PET-OMat-S (machine-learned potential) gives orthorhombic Ag2NiGeO4 (Pmm2, #25) (+1% biaxial strain in the (001) plane) (remark: doubtful: it relaxed to a cell whose proportions differ from the given one's by over 8%) a volume of 12 Å³ per atom. DFT (LDA) predicts that GeSi3 (Fmm2) (+2% biaxial strain in the (100) plane) has an energy relative to the unstrained cell of 9.211 meV/atom and a mean in-plane stress, positive in tension of 3.405 GPa.